First-principles data

- c-Si, indium–iron defect pair (In(Si)–Fe(i)), charge 0, spin 3/2, about C2v symmetry, nucleus: Si with 4 Si at 2.35 to 2.39 Å and 1 Fe at 2.81 Å, 2.81 Å from the atom with the most spin: HSE (remark: the isotropic part lacks core polarization) ²⁹Si HFC Axx (principal value of smallest magnitude) -2.56 MHz, ²⁹Si principal hyperfine coupling constant (intermediate in magnitude) -4.67 MHz, silicon-29 hyperfine interaction along the principal axis of strongest coupling -5.29 MHz